Computed values

Compound  System  Theory  Remark  Result
hydroxylated hexagonal La2O3(0001), with 10.0 OH per nm²  surface O atom (bonded to H and 2 La; accepting an H bond from O, donating an H bond to O; 0.4 Å below the adsorbate-free surface's top heavy atom) beside the adsorbed product of the step OH* + H2O2 → OOH* + H2O, coverage 0.83 per nm²  r²SCAN+rVV10  one of several forms of this termination; the surface is metastable, as it has a lower form; the product may have lower forms  O–H bond length 0.97 Å; shortest O–La bond length 2.50 Å; maximum bond distance r$_{max}$(O–La) 2.65 Å; H-to-acceptor separation in the H bond donated to oxygen 2.17 Å; H···A hydrogen-bond length (accepted from O) 1.60 Å
aminated monoclinic HfO2(001), with 3.8 bridging NH2 and 3.8 bridging OH per nm²  surface O atom (bonded to H and 2 Hf; accepting an H bond from O; 0.3 Å below the adsorbate-free surface's top heavy atom) beside reacted Cl2 (split into Cl (on Hf) and Cl (on N)), coverage 0.95 per nm²  r²SCAN+rVV10  the surface is metastable, as it has a lower form; other products may be lower  O–H bond length 0.97 Å; shortest O–Hf bond length 2.15 Å; maximum bond distance r$_{max}$(O–Hf) 2.16 Å; H···A hydrogen-bond length (accepted from O) 1.68 Å